The 12 Zn atoms in amorphous In-Zn oxide (In:Zn = 5:1) (defect-free, quenched sample 4) was studied in r²SCAN (remark: not checked against measurements; a learned potential made the glass), where its average initial-state Zn 1s binding energy shift of the 8 atoms coordinated by 4 O, relative to the average over all Zn atoms equals -0.02 eV and its average initial-state Zn 1s binding energy shift of the 4 atoms coordinated by 5 O, relative to the average over all Zn atoms equals 0.05 eV.